DFT results

compound; system; functional; remark; ΔΦB,n (> 0 when the effective work function increases) [eV]
an O vacancy in a stack of monoclinic HfO2(010) between TiN(001) electrodes with 7.5 more O per nm²; 4.4 Å from the electrode's outer plane at interface 2, in the monoclinic HfO2, at a site bonded to 3 Hf, 9.4×10¹³ per cm²; HSE06; "one site in one model; only its sign was checked against measurements"; -0.56